Computed values

Task: estimate the r2SCAN+rVV10 result for Mg3MnTe4 in I-42m.
Answer: shear modulus μ 13 GPa and Young's modulus of elasticity 35 GPa

Task: estimate the r2SCAN result for Nb2B3 in Cmcm.
Answer: shear modulus μ 221 GPa and Young's modulus of elasticity 528 GPa

Task: estimate the r2SCAN+rVV10 result for Nd2InTe in R-3m.
Answer: shear modulus μ 26 GPa and Young's modulus of elasticity 67 GPa

Q: What does r2SCAN give for MgZr4O9 in C2/m?
A: The shear modulus μ is 75 GPa and the Young's modulus of elasticity is 197 GPa.